Calculated properties

r²SCAN+rVV10//rev-vdW-DF2 gives NH2 on CH-precovered Ru(0001) (9.8 CH/nm²) (surface cell area 1.02 nm²) (remark: the same calculation in rev-vdW-DF2 missed its lab check on clean surfaces) a formation energy ΔE_f with respect to gaseous NH3 and H2 of -0.71 eV and an adsorption energy penalty vs. the clean surface (positive = weaker binding) of 0.10 eV.
RPBE//rev-vdW-DF2 predicts that the cyclic adsorbate CH2CH2CH2CH2CH on the Si termination of TiSi(210) (lattice constants a > c > b) (remark: the same calculation in rev-vdW-DF2 missed its lab check) has a formation energy ΔE_f with respect to gaseous CH4 and H2 of 5.16 eV.